First-principles data

Compound & System & Functional & Bader charge of Hf (ground state) [e] & Bader charge of Hf (with the core hole, counting its charge) [e] & Range of the initial-state Hf 4f7/2 shifts over the like atoms (highest less lowest) [eV] \\
\hline
pristine (-111) facet of m-HfO2 & surface Hf atom (bonded to 6 O, and to O of the adsorbate; 1.1 Å below the adsorbate-free surface's top heavy atom; one of 3 alike) beside intact adsorbed W(CO)6, surface coverage 0.76 nm⁻² & r²SCAN on r²SCAN+rVV10 geometries & 2.66 & 2.80 & 0.18 \\